Simulation summary

1. cubic Mg₃NbNi₈Ga₃Ge (Pm3̄m, No. 221): a learned potential, quasi-harmonic to first order, on a structure that the potential relaxed and DFT didn't αc (300 K, MLIP) 15.2 ×10⁻⁶ K⁻¹
2. cubic LiAuZn₂ (211) (Fm3̄m, No. 225): r2SCAN meta-GGA surface energy σ 1.09 J m-2
3. CsSnH3 (R3m): r2SCAN+rVV10 heat of formation -0.14 eV/atom
4. ScFeCo4ZnGa (I41md): DFT (PBEsol) bulk elastic modulus 186 GPa
5. tetragonal SrIr₂Ge₂ (I4/mmm, No. 139): r2SCAN+rVV10 magnetic moment 0.00 μ_B/atom
6. orthorhombic YReB₂ (011) (Pnma, No. 62): r2SCAN meta-GGA electron work function 2.28 eV
7. orthorhombic OsS₂ (Pnnm, No. 58): HSE06 hybrid DFT theoretical direct band gap 1.13 eV
8. Li6BaBi2Te (R3m), temperature: 600, bands: hse06, carriers: electrons, doping: 19: strained cells' stresses (r2SCAN+rVV10) longitudinal modulus used as AMSET input 57 GPa
9. SrSn2S3 (Imm2): r2SCAN+rVV10 heat of formation -1.11 eV/atom
10. cubic In₄AsP₃ (P4̄3m, No. 215), temperature: 300: Boltzmann equation in r2SCAN+rVV10 direction-averaged lattice thermal conductivity κL at 300 K from dispersion-corrected r2SCAN 40.8 W/(m K), lowest directional κL at 300 K (r2SCAN, phonon BTE) 40.76 W/(m K), ratio of κL in the most conductive direction to that in the least conductive at 300 K (Boltzmann transport, r²SCAN) 1.00, mean ratio of phonon line width to phonon frequency at 300 K (DFT-BTE, r2SCAN) 0.62 %, fraction of the phonon thermal conductivity carried by interband tunneling at 300 K (r2SCAN BTE) 0.46 %
11. β-Ta (P42/mnm): r2SCAN meta-GGA relative width of the superconducting gap distribution on the Fermi surface (r2SCAN functional) 28 %, ξ0 (clean limit, r2SCAN) 51 nm, r2SCAN London penetration depth λL in the clean limit 136 nm, electron–phonon coupling constant times mean square phonon energy 128 meV², r2SCAN logarithmically averaged phonon energy ħω_log 11.9 meV
12. Al3Sb4 (R3m): r2SCAN+rVV10 rigidity modulus 31 GPa, E-modulus 78 GPa
13. orthorhombic Mo₃C₂ (Pnnm, No. 58): r2SCAN meta-GGA relative width of the superconducting gap distribution on the Fermi surface (r2SCAN functional) 26 %, ξ0 (clean limit, r2SCAN) 24 nm, r2SCAN London penetration depth λL in the clean limit 69 nm, λ⟨ω²⟩ (r2SCAN) 934 meV², r2SCAN logarithmically averaged phonon energy ħω_log 22.8 meV
14. hexagonal ScTc₂ (P6₃/mmc, No. 194): r2SCAN with the coupling to phonons linear specific heat coefficient at the r2SCAN level 13.33 mJ/(mol K²)
15. monoclinic Fr₂SiO₃ (C2/m, No. 12), temperature: 300: Boltzmann equation in r2SCAN mean ratio of phonon line width to phonon frequency at 300 K (DFT-BTE, r2SCAN) 8.90 %
16. hexagonal W₃MoSe₈ (P6̄m2, No. 187): perturbation theory (r2SCAN) ion-clamped dielectric constant passed to AMSET 12.0
17. orthorhombic V₄C₃ (Cmmm, No. 65): a learned potential, on a structure that the potential relaxed and DFT didn't volume after relaxation with a machine-learning interatomic potential instead of DFT 9.85 Å^3/atom, formation energy from a machine-learning potential on its own relaxed structure without DFT relaxation -0.515 eV/atom, ML-potential decomposition energy (negative if stable, structure relaxed by the potential and not by DFT) 46 meV per atom
18. hexagonal K₃PtIn (P6̄m2, No. 187): r2SCAN meta-GGA V/N 47.5 Å^3/atom
19. cubic MnPtSi (F4̄3m, No. 216): r2SCAN meta-GGA width of the photon-energy interval showing hyperbolic behaviour 0.00 eV, chroma √(a*² + b*²) 19, CIE L* 62, CIELAB red–green component 6, b* (yellowness/blueness) -18, minimum plasma energy over polarizations 5.83 eV
20. monoclinic LiPtAsO₅ (C2/c, No. 15): r2SCAN meta-GGA crystallographic density Dx 6.72 g/cm^3, energy relative to competing phases 42 meV per atom, cohesive energy 4.31 eV/atom
21. monoclinic Al₄Ge₃O₁₂ (C2/m, No. 12): HSE06 hybrid DFT theoretical band-gap energy 4.84 eV
22. Ga (Fm-3m): r2SCAN+rVV10 heat of formation 0.13 eV/atom
23. HfZrN2 (R-3m): r2SCAN meta-GGA heat of formation -1.94 eV/atom
24. orthorhombic LiGa₆Si (Imm2, No. 44): r2SCAN+rVV10 theoretical band-gap energy 0.74 eV